r2SCAN run on orthorhombic CoPSe (cobalt phosphoselenide) (Pca2₁, no. 29) finished: shear modulus G = 119 GPa, tensile modulus = 280 GPa, Poisson's ratio σ = 0.17, ρ = 6.43 g/cm³, incompressibility K = 142 GPa, universal anisotropy index A^U = 0.19 [expt.: CoPSe (pyrite type, high-pressure modification, Pa-3): density = 6.29 g/cm³ (298 K, X-ray density)]
r2SCAN run on tetragonal Ti₂RuAl (P4/mmm, no. 123) finished: formation energy from the elements = -0.55 eV/atom